r2SCAN+rVV10 predicts that As3Cd2CsZn2 [#99] has a per-atom electron population of the occupied Cs(5p) states of 6.0, a DOS-weighted average of E − E_VBM over occupied Cs 5p states of -9.15 eV, a per-atom electron population of the occupied Cd(4d) states of 10, a DOS-weighted average of E − E_VBM over occupied Cd 4d states of -9.10 eV, a per-atom electron population of the occupied Zn(3d) states of 10 and a DOS-weighted average of E − E_VBM over occupied Zn 3d states of -7.35 eV.
r2SCAN+rVV10 gives C15H15NO4 [#2] a hole effective mass along the a axis of 1.0 m₀.
hybrid DFT (HSE06) predicts that Cl6Cu2Fr2K [#12] has a calculated VBM–CBM gap of 0.20 eV.
r2SCAN+U+rVV10 predicts that Cd5Cl16Mn3 [#8] has a cell volume per atom of 24.2 A^3/atom.
r2SCAN+rVV10 shifted to the HSE06 gap gives C24H36N2O6S2 [#2] an index of refraction at 29° to the b-axis for a wavelength of 589 nm of 1.58, a refractive index at 589 nm for light polarized at 28° to a of 1.84 and a refractive index at 589 nm at 11° to the c axis of 2.09.
DFT (r2SCAN) gives IrSnY [#62] an interband contribution to ε_2 at 0.5 eV of 51, an interband contribution to ε_2 at 0.75 eV of 47, an interband contribution to ε_2 at 1 eV of 33, an interband contribution to ε_2 at 1.25 eV of 23, an interband contribution to ε_2 at 1.5 eV of 15 and an interband contribution to ε_2 at 2 eV of 11.
DFT (r2SCAN) gives orthorhombic AlGdO3 a magnitude of the Al quadrupole coupling constant of 0.590 MHz and a highest Al NQR frequency of 0.157 MHz.
DFT (r2SCAN) predicts that SrAg2SiSeS3 [P1] has a CBM effective mass of 0.28 m₀.
DFT (r2SCAN) gives Ir3Zn7 [#12] a Bader partial charge averaged over Ir sites of -0.91 e and a Bader partial charge averaged over Zn sites of 0.39 e.
DFT (r2SCAN) gives Ga7PdSr2 [#115] a ⟨ε_2^inter⟩ (800–2500 nm) of 29.
DFT (r2SCAN) gives Al3Ni4Ta [#166] a G of 69.4 GPa, a Young's modulus of 185 GPa, a ν of 0.34, a D_calc of 8.25 g/cm3, a bulk modulus of 187 GPa and a universal elastic anisotropy index of 1.5.
DFT (r2SCAN) gives B6TaV2 [#191] an interband contribution to ε_2 at 0.5 eV of 88, an interband contribution to ε_2 at 0.75 eV of 62, an interband contribution to ε_2 at 1 eV of 43, an interband contribution to ε_2 at 1.25 eV of 29, an interband contribution to ε_2 at 1.5 eV of 21 and an interband contribution to ε_2 at 2 eV of 17.